formula, case, method, remark, result
"methylated amorphous SiO2 (a model of SiOCH), with 2.8 Si-CH3 and 1.4 OH per nm²", "reaction O-H* + Ru(PhEt)(Et-chd) → O-Ru(PhEt)(Et-chd·H)* (Ru(PhEt)(Et-chd) = (1-ethyl-1,4-cyclohexadiene)(ethylbenzene)ruthenium), 1.45 nm² cell", r2SCAN+rVV10, one patch of a glass that a learned potential made; the slab may have a lower form, Bader charge of the reacting O atom at the transition state -1.60 e; Bader charge of the reacting H atom at the transition state 0.07 e; Bader charge of the reacting Ru atom at the transition state 0.83 e; Bader charge of the reacting C atom at the transition state -0.07 e
amorphous Al2O3 with 7.2 OH per nm², "reaction Mo(MeCp)(CO)2(NO) → Mo(MeCp)(CO)(NO)* + CO (Mo(MeCp)(CO)2(NO) = dicarbonyl(methylcyclopentadienyl)(nitrosyl)molybdenum) at a full inhibitor layer of acetic acid (bound by AcOH + OH* → C2H3O2* + H2O; 5.4 per nm²), less one molecule per cell,, 1.11 nm² cell", r2SCAN+rVV10, one patch of a glass that a learned potential made; the reference layer relaxed to a lower form; the slab has a lower form, Bader charge of the reacting O atom at the transition state -1.68 e; Bader charge of the reacting Mo atom at the transition state 1.58 e; Bader charge of the reacting C atom at the transition state 1.01 e
a-HfO₂ with a surface OH coverage of 6.7 per nm², "reaction O-H* + HfCp(NMe2)3 → O-Hf(C5H5)(NMe2)2* + HNMe2 (HfCp(NMe2)3 = (cyclopentadienyl)tris(dimethylamido)hafnium) at a full inhibitor layer of ethanethiol (bound by EtSH + OH* → C2H5S* + H2O; 3.3 per nm²), 1.19 nm² surface unit cell", r2SCAN+rVV10, "a surface atom is drawn up, over an unknown barrier; an unconfirmed saddle; one patch of a glass that a learned potential made", Bader charge of the reacting O atom at the transition state -1.31 e; Bader charge of the reacting H atom at the transition state 0.57 e; Bader charge of the reacting Hf atom at the transition state 2.44 e; Bader charge of the reacting N atom at the transition state -1.24 e